Computed values

With DFT (PBEsol), we obtain for Te_Se (3-fold site) in Cr4SbSe8 (R-3m) (1-in-16 replacement) a length of lattice vector a of 7.171 Å, a c of 19.73 Å, a mean dopant-site bond length (CN = 3) of 2.720 Å and a relative change in volume per atom of 0.431 %.
With r²SCAN+rVV10, we obtain for Cr_Co in CoTa2 (I4/mcm) (1-in-8 replacement) a substitutional energy of 1.71 eV.
Calculations on neutral Sb_Rh (4-fold site) in Rh3MnLa2Sb4 (P-4m2) (30-atom supercell) with DFT (PBEsol) yield a density of states within about 0.4 eV of the Fermi energy of 0.538 states/eV per atom, an electron spin polarization in an energy window around E_F of -21.69 %, a total spin magnetic moment of the cell of 10.36 μB and a maximum local spin moment of 3.523 μB.
Calculations on the (10-10) surface of TaFeB (P-62m) (5.1 Å film) with r2SCAN meta-GGA yield a computed band gap of 0.00 eV.
Calculations on the (110) surface of FeCoNi4 (Pmm2) (4.0 Å film) with DFT (PBEsol) yield a computed band gap of 0.00 eV.
Calculations on neutral Va_Al in Al2Y6N (Fm-3m) (36-atom supercell) with HISS yield a density of states within about 0.4 eV of the Fermi energy of 0.714 states/eV per atom.
Calculations on the Al3PdNb2(10-10) surface (P63/mmc) (film thickness 9.0 Å) with vdW-DF-C09 yield a density of states within about 0.2 eV of the Fermi energy of 0.689 states/eV per atom.
With r2SCAN meta-GGA, we obtain for the Sc3GeN(100) surface (P4/mbm) (film thickness 6.1 Å) a mean nearest-neighbour distance of 2.262 Å, a z_max − z_min of the slab's atomic positions of 5.406 Å and a shortest interatomic distance d_min of 2.041 Å.
With r²SCAN+D3(BJ), we obtain for the Al2SiSe(110) surface (I-42d) (film thickness 4.0 Å) an ionization potential of 5.44 eV.
With rVV10, we obtain for a neutral H interstitial in Hf3S4Te2 (P-3m1) (36-atom cell) a density of states within about 0.4 eV of the Fermi energy of 0.275 states/eV per atom.
With MACE-MPA-0 (machine-learned potential), we obtain for In2Au3Pd2 (C2/m) a lowest ω_opt(Γ) (< 0 if imaginary) of 47.33 1/cm.
Calculations on H3OBr (R3m) with TASK yield a m_h* (harmonic average over directions) of 2.020 mₑ.
Calculations on the BaSi2(010) surface (C2/m) (film thickness 4.2 Å) with r2SCAN meta-GGA yield a density of states within about 0.2 eV of the Fermi energy of 0.176 states/eV per atom.
Calculations on O_Cl in RuRbCl6 (R-3m) (1-in-24 replacement) with r²SCAN+D3(BJ)-ATM yield a total spin magnetic moment of the cell of 3 μB and a maximum local spin moment of 1.870 μB.
Calculations on the hexagonal perovskite CoRbCl3(11-20) surface (P63/mmc) (film thickness 10.4 Å) with HSE06 hybrid DFT (remark: doubtful: the cell's symmetry or starting geometry may have kept it from a lower structure) yield an E_vac − E_CBM of 3.48 eV.
Calculations on Cr2GaRbO8 (C2/m) with r2SCAN meta-GGA yield a length of lattice vector a of 8.587 Å, a b lattice parameter of 5.442 Å and a c of 8.037 Å.